Computed values

Calculations on P substituting for C in TaNbC (space group C2/m) (under +1.5% of biaxial strain in the (11-20) plane, 1 in 8) with PET-MAD-S 1.6 (machine-learned potential) yield a substitution energy of 1.03 eV.
With PET-OMat-S (machine-learned potential), we obtain for Sb4SeTe5 (space group Cm) a bulk modulus B_0 of 13 GPa.